{"formula": "rutile SnO2", "sg": "P42/mnm", "case": "Zn substituting for Sn, 1 in 8", "xc": "r²SCAN", "total spin magnetic moment of the cell [μ_B]": 1.969, "highest spin moment of any atom [μ_B]": 0.241}
{"formula": "PdCrO4", "sg": "I41md", "case": "(100) surface, thickness t = 9.5 Å", "xc": "GGA-PBEsol", "net magnetization [μB per atom]": 0.17}
{"formula": "Mg2Y3", "sg": "P4/mmm", "xc": "PET-MAD-S 1.6 (machine-learned potential)", "K0 [GPa]": 39}
{"formula": "Li6PO5Cl", "sg": "F-43m", "case": "neutral Li vacancy, 52-atom cell", "xc": "PBEsol+D3", "total spin magnetic moment of the cell [μ_B]": 1, "highest spin moment of any atom [μ_B]": 0.703}
{"formula": "SrLa5Ag6", "sg": "Cmmm", "xc": "r²SCAN", "average volume per atom [Å3/atom]": 28.0}
{"formula": "SrGe2O5", "sg": "P-1", "xc": "r2SCAN50", "computed maximum gap around the Fermi energy [eV]": 8.453, "computed energy gap between occupied and unoccupied states [eV]": 8.453}
{"formula": "A15 Mo3Pt", "sg": "Pm-3n", "case": "Li substituting for Pt, 1 in 8", "xc": "SCAN+rVV10", "remark": "doubtful: it includes the strain energy of another functional's geometry", "substitution energy [eV]": 1.95}
{"formula": "Co7CuAg2", "sg": "Amm2", "xc": "PET-OMat-S (machine-learned potential)", "K0 [GPa]": 131}
{"formula": "LiCrBr4", "sg": "P2/m", "xc": "r²SCAN", "directional harmonic mean hole mass ⟨1/mh*⟩⁻¹ [m0]": 1.224, "highest spin moment of any atom [μ_B]": 2.852}
{"formula": "Cd2SSe", "sg": "Pmm2", "xc": "r²SCAN", "computed maximum gap around the Fermi energy [eV]": 1.182, "computed energy gap between occupied and unoccupied states [eV]": 1.182}
{"formula": "Tb2Ni2Sn", "sg": "P4/mbm", "xc": "r²SCAN", "density of states within about 0.2 eV of the Fermi energy [states/eV per atom]": 2.238, "spin polarization P close to the Fermi level [%]": -68.23, "highest spin moment of any atom [μ_B]": 6.049}
{"formula": "Bi3Se4", "sg": "R-3m", "xc": "GAM", "density of states within about 0.4 eV of the Fermi energy [states/eV per atom]": 0.376}
{"formula": "WMo", "case": "(100) surface slab, slab thickness of about 8 Å", "xc": "TASK", "vacuum work function [eV]": 3.38}
{"formula": "Au2Ag", "sg": "I4/mmm", "case": "(001) surface, thickness t = 18.4 Å", "xc": "optB86b-vdW", "remark": "doubtful: it includes the strain energy of another functional's geometry", "surface formation energy [J m-2]": 1.13}
{"formula": "Al4Se3S2", "sg": "C2/m", "xc": "MS0", "remark": "doubtful: it includes the strain energy of another functional's geometry", "ΔHf [eV/atom]": -0.76}
{"formula": "C15 TiCo2", "case": "Au_Co, substitution level 1/16", "xc": "DFT-LDA", "remark": "doubtful", "total spin magnetic moment of the cell [μ_B]": 0.002}
{"formula": "WMo4Se10", "sg": "Cm", "case": "2D slab, thickness of 2 layers", "xc": "PET-OMat-S+D3(BJ) (machine-learned potential)", "cleaving energy [J m-2]": 0.56}
{"formula": "Mo2S2SeTe", "case": "sheet", "xc": "GGA-PBEsol", "remark": "doubtful", "electron affinity [eV]": 3.72}
{"formula": "Y4PdCu2Zn", "sg": "R-3m", "xc": "GGA-PBEsol", "ΔHf [eV/atom]": -0.42}
{"formula": "Ga5AlN3Sb3", "sg": "Cm", "xc": "HSE", "ΔHf [eV/atom]": -0.10}
{"formula": "Ga2Se3 (gallium(III) selenide)", "sg": "C2/m", "case": "Zn_Ga (4-fold site), substitution level 1/12", "xc": "DFT-LDA", "computed maximum gap around the Fermi energy [eV]": 1.208, "computed energy gap between occupied and unoccupied states [eV]": 0.000, "observed": "undoped Ga2Se3 (phase not stated): band gap = 1.9 eV"}
{"formula": "GaAl3P2As2", "sg": "Amm2", "case": "neutral As vacancy, 32-atom cell", "xc": "DFT-LDA", "remark": "doubtful", "total spin magnetic moment of the cell [μ_B]": 0.444, "highest spin moment of any atom [μ_B]": 0.101}
{"formula": "Ga2GeTe", "sg": "I-42d", "xc": "GGA-PBEsol", "isotropic shear modulus μ (Hill approximation) [GPa]": 29.67, "VRH-averaged elastic modulus E [GPa]": 74.90, "single-crystal elastic constant C11 [GPa]": 79.49, "single-crystal elastic constant C12 [GPa]": 39.56, "single-crystal elastic constant C13 [GPa]": 38.15, "single-crystal elastic constant C33 [GPa]": 81.85}
{"formula": "W4Mo2C3", "sg": "Cm", "case": "neutral Vac_W (site 1 of 3), relative to the pure elements, supercell of 27 atoms", "xc": "GGA-PBEsol", "E_f [eV]": 2.09}
{"formula": "Ta2WMo5N8", "sg": "P3m1", "case": "Bi substituting for Mo (site 2 of 5), 5% Bi", "xc": "r²SCAN", "density of states within about 0.4 eV of the Fermi energy [states/eV per atom]": 0.374}
{"formula": "PbGe2Br6", "sg": "C2/m", "case": "2D slab, thickness 1 layer", "xc": "r²SCAN", "directional harmonic mean hole mass ⟨1/mh*⟩⁻¹ [m0]": 1.379}
{"formula": "LaZr2Ga2", "sg": "I4/mmm", "case": "neutral Ga_La, 25 atoms/cell", "xc": "N12", "density of states within about 0.4 eV of the Fermi energy [states/eV per atom]": 1.158}
{"formula": "PdNi2Sn4", "sg": "C2/m", "case": "(110) surface, 3.9 Å film", "xc": "r2SCAN+rVV10", "vacuum work function [eV]": 4.60}
{"formula": "Ti3MoCo2", "sg": "Cmmm", "xc": "EAM (force field)", "K0 [GPa]": 133}
{"formula": "Pt2CuZn", "sg": "I4/mmm", "case": "(100) surface, thickness t = 4.0 Å", "xc": "r²SCAN", "surface formation energy [J m-2]": 1.94}
{"formula": "Cd3S2Se", "sg": "P63mc", "case": "(10-10) surface, thickness t = 3.6 Å", "xc": "HSE", "computed bandgap energy [eV]": 2.79}
{"formula": "BaNiCu2", "sg": "R3m", "case": "neutral Cu_Ni, 32 atoms/cell", "xc": "r2SCAN+rVV10", "density of states within about 0.4 eV of the Fermi energy [states/eV per atom]": 0.548}